Simulation summary

According to r²SCAN+rVV10, cubic HgF2(111)/hexagonal WSe2(0001) has an ideal work of separation (W_sep) of 0.410 J m-2, a shortest nearest-neighbor distance across the interface of 2.96 Å and an interface dipole potential of 1.43 eV. At the r²SCAN+rVV10 with HSE06 band edges level, tetragonal Mo3B2(100) on a cubic C(111) substrate, coincidence cell 3 (remark: this method failed a lab check: a barrier's change between two metals on one substrate) shows an n-type Schottky barrier height of 4.16 eV and a p-type Schottky barrier height of 1.14 eV.